| Compound | System | Theory | Remark | Activation energy of the reaction from the adsorbed state, from the local Arrhenius slope at 250 °C [eV] | log10 of the forward prefactor in s⁻¹ at 250 °C, with the adsorbed state as the initial state | log k (base 10, k in s⁻¹) for the surface reaction from the adsorbed state at 250 °C | log10 of the rate constant of the reverse reaction in s⁻¹ at 250 °C | log10 of the fraction of impinging molecules that react at 250 °C |
|---|---|---|---|---|---|---|---|---|
| methyl-terminated amorphous SiO2 with residual OH (2.8 Si-CH3 and 1.4 OH per nm²), a model of SiOCH | reaction O-H* + SiMe3Cl → O-SiMe3* + HCl (SiMe3Cl = chlorotrimethylsilane), 1.45 nm² slab cell, gas phase at 10 Pa | transition-state theory on r2SCAN+rVV10 | this method missed its lab check on sticking probabilities; one patch of a glass that a learned potential made; the slab may have a lower form | 1.34 | 11.7 | -1.3 | -2.2 | -12.7 |